Computed values

compound & symmetry & system & method & result \\
\hline
rock salt scandium nitride & - & (110) slab, slab thickness = 8.0 Å & DFT (PBE) & density of states within about 0.2 eV of the Fermi level 0.112 states/eV per atom \\
tetragonal AlInP$_{2}$ & P$\bar{4}$m2 & - & GFN1-xTB (tight binding) & bulk modulus 70 GPa \\
orthorhombic TiSnS$_{3}$Se & Ima2 & - & DFT (PBE) & lattice constant a 7.060 Å; lattice constant b 10.64 Å; lattice constant c 7.448 Å \\
orthorhombic MoVS$_{4}$ & Pmmn & sheet, 1 layer thick & DFT-LDA & cleavage energy 0.37 J/m2 \\